Simulation summary

When the etch step (*N)3Si(OH) + H2O(g) + H2O(g) → (*N)2Si(OH)2 + *NH + H2O(g) (H2O breaking the Si-N back bond, with a second H2O as the proton's relay) on non-crystalline Si₃N₄ with surface concentrations [NH₂] = 4.3 nm⁻² and [NH] = 4.3 nm⁻² (fourfold-coordinated Si, initially 1.65 Å from O and 1.73/1.78/1.79 Å from its N neighbors, 1.78 Å bond dissociates, 1.16 nm² simulation cell) is calculated with r²SCAN+rVV10 (remark: one patch of a glass that a learned potential made; one site of one small amorphous model; the surface is metastable, as it has a lower form), the Hirshfeld charge of the reacting Si atom (at the transition state) is 0.49 e.